compound	space group	system	functional	remark	result	lab value
monoclinic AlAsGaInSb2	Pm	neutral As-on-Sb antisite (site 2 of 4), 24-site supercell, all Δμ = 0 relative to the elemental phases	LAK	doubtful: it includes the strain energy of another functional's geometry	ΔE_f -0.6 eV	-
W3Mo	Cmmm	-	r2SCAN+SOC	-	ΔH_f 0.0 eV/atom	-
triclinic AlAs5Ga3In	P1	neutral Ga-on-As antisite (next to 1 Al, 2 Ga and 1 In), 30 atoms/cell	PBE	-	average outward displacement of the defect's nearest neighbors -0.012 angstrom; largest atomic shift in the host crystal 0.085 angstrom	-
hexagonal Si3Ti2Zr3	P63/mcm	Hf substituting for Ti, Hf doping level: 12.5%	SCAN	-	DOS within ~0.4 eV of E_F 0.537 states/eV per atom	-
rock-salt lead monoselenide (001) surface	-	18.6 Å thick layer	r2SCAN	-	electron affinity χ 3.5 eV	PbSe (Fm-3m): electron affinity = 4.2 eV
B2 InPd (110) surface	-	9.2 Å thick layer	PBEsol	-	DOS within ~0.2 eV of E_F 0.388 states/eV per atom	-
CsTe2O6	R-3m	As substituting for Te (site 1 of 2), 1 in 8	r2SCAN	-	cell length a 7.245 angstrom; unit-cell edge length c 17.92 angstrom; average bond length at the dopant site (6 nearest neighbors) 1.879 angstrom; lattice volume change on a per-atom basis -3.627 %	-
BiSbSTe2	-	sheet	PBEsol	-	electron affinity χ 4.5 eV	-
rhombohedral Cu3Pd	R-3m	Zn substituting for Pd, 11.1% Zn doping, -1% biaxial strain in the (111) plane	vdW-DF2	-	DOS within ~0.4 eV of E_F 0.282 states/eV per atom	-
hexagonal AuLi2P	P63/mmc	-	PW91	-	DOS within ~0.4 eV of E_F 0.081 states/eV per atom	-
trigonal AlAs2Ga	P3m1	-	SevenNet-l3i5+D3(BJ) (machine-learned potential)	-	average volume per atom 23 Å3/atom	-
trigonal C6Si5Sn	P3m1	neutral vacancy on the C sublattice (site 1 of 6), 48-site supercell, all Δμ = 0 relative to the elemental phases	PBEsol	-	ΔE_f 2.9 eV	-
CrNi3	I4/mmm	(100) surface, 5.2 Å film	MEAM (force field)	not the ground state	γ_surf 1.9 J/m²	-
InBr	Cmcm	Cd substituting for In, 1 in 12	PBEsol	doubtful	substitutional energy 0.7 eV	-
tetragonal cadmium aluminum selenide	I41/amd	Hg substituting for Cd, sublattice concentration 1/4	PET-OMAD-S (machine-learned potential)	-	substitutional energy 0.7 eV	-
Y2Pt2SiTe	R3m	neutral Pt-on-Te antisite, 24-atom cell	PBEsol	-	average outward displacement of the defect's nearest neighbors 0.054 angstrom; largest atomic shift in the host crystal 0.166 angstrom	-
tetragonal Ba4NbO12Ru2Ta	I4/mmm	-	MACE-MPA-0 (machine-learned potential)	-	transverse sound velocity v_t of the polycrystalline aggregate 3.143 km s⁻¹; Debye temperature Θ_D from the average sound velocity 433.5 K	-
Pt2GeSi	P21/m	(010) surface, 7.4 Å film	PBE	-	DOS within ~0.2 eV of E_F 0.417 states/eV per atom	-
InAlO3	Imma	N substituting for O (3-fold site), 8.33% N	PBE	-	cell length a 5.333 angstrom; b-axis length 7.668 angstrom; unit-cell edge length c 5.109 angstrom; average bond length at the dopant site (3 nearest neighbors) 2.062 angstrom; lattice volume change on a per-atom basis 1.438 %	-
InN	F-43m	(110) surface, 7.1 Å film	r2SCAN+D3(BJ)	-	computed direct band gap 0.816 eV	bulk InN (zincblende, F-43m): band gap = 0.61 eV (direct)
rhombohedral CSi3	R-3m	-	r2SCAN	-	DOS within ~0.4 eV of E_F 0.127 states/eV per atom	-
cubic thorium	Fm-3m	-	PBEsol	-	bulk modulus B_0 62 GPa	bulk modulus = 57.8 GPa (single crystal, 200 K, from single-crystal elastic constants)
triclinic GeS3SeSn	P1	-	PBE+D3(BJ)	-	computed E_g 1.8 eV	-
LaNiBN	P4/nmm	-	PBEsol	-	DOS within ~0.2 eV of E_F 0.398 states/eV per atom	-